DFT results

At the rev-vdW-DF2 level, the band of the Si-O stretch of OH bonded to Si (the higher in wavenumber of 2 such; one mode per cell) at the reacting site before the step O-H* + O-HfCl3* → (O)2HfCl2* + HCl (earlier: HfCl4 binds at O-H and loses Cl as HCl) on amorphous SiO$_2$ with 4.1 OH/nm² (1.5 nm² per periodic cell) (remark: such values missed their lab check in r2SCAN+rVV10; one small patch, and a learned potential made the glass) shows a harmonic wavenumber of 1030 cm-1.